CaNa2K2P14 [R-3, No. 148] / HSE06 / computed least direct gap: 2.70 eV / density: 1.79 g/cm³
SnInNb6 [Pm-3, No. 200] / r2SCAN / shear modulus: 17 GPa / Young's modulus: 49 GPa
BiAsSe2 [R-3m, No. 166], (01-15) surface / PBEsol (remark: perhaps lowered by a distortion) / surface energy: 0.14 J/m²
Ta2CAs [P63/mmc] / the bands' velocities (r2SCAN, with PBEsol's spin-orbit correction) / plasma energy in r2SCAN, with any correction for spin-orbit coupling: 5.27 eV